Simulation summary

Substitutional germanium on the antimony site in InGaAsSb (#160) (site fraction 1/7) was studied in PET-OMat-S (machine-learned potential), where its substitution energy E_sub equals 0.38 eV.

Substitutional iodine on the sulfur site in Sn₃SSe₅ (#156) (site fraction 1/4) was studied in DFT (LDA) (remark: doubtful: it includes the strain energy of another functional's geometry), where its substitution energy E_sub equals -0.18 eV.

Within PBE+D3, substitutional sulfur on the selenium site (site 3 of 4) in InGa₃Se₄ (#156) (site fraction 1/16) (remark: doubtful: it includes the strain energy of another functional's geometry) is found to have a substitution energy E_sub of -0.18 eV.

Substitutional chromium on the manganese site in MnAl₂Te₄ (#42) (site fraction 1/4) was studied in PET-OMat-S (machine-learned potential), where its substitution energy E_sub equals 0.71 eV.

Within DFT-PBEsol, substitutional chlorine on the sulfur site (site 2 of 4) in a sheet of Sn₃S₄Se₂ (site fraction 1/12) (remark: doubtful) is found to have a substitution energy E_sub of -0.65 eV.

Substitutional cadmium on the zinc site in 2H-ZnS (site fraction 1/18) was studied in SCAN (remark: doubtful: it includes the strain energy of another functional's geometry), where its substitution energy E_sub equals 0.52 eV.

Substitutional gallium on the indium site in Sc₃InN₄ (#47) (site fraction 1/4) was studied in DFT-PBEsol, where its substitution energy E_sub equals -0.53 eV.

Within PET-OMat-S (machine-learned potential), Pb substituting for Ga in wurtzite GaN (P63mc) (1 in 18) is found to have a substitution energy E_sub of 3.76 eV.

Within SevenNet-l3i5+D3(BJ) (machine-learned potential), N substituting for O (site 1 of 2) in Rb3TaO8 (I-42m) (1 in 16) is found to have a substitution energy E_sub of 2.47 eV.

Within TPSS, substitutional phosphorus on the arsenic site in chalcopyrite MgSiAs₂ (#122) (site fraction 1/16) (remark: doubtful: it includes the strain energy of another functional's geometry) is found to have a substitution energy E_sub of -0.25 eV.

Within DFT-PBEsol, Ga substituting for Zn in ScZnInO4 (R3m) (1 in 4) is found to have a substitution energy E_sub of -0.12 eV.

Within MACE-MPA-0 (machine-learned potential), substitutional sulfur on the phosphorus site in LaFe₄P₁₂ (#204) (site fraction 1/24) is found to have a substitution energy E_sub of 0.23 eV.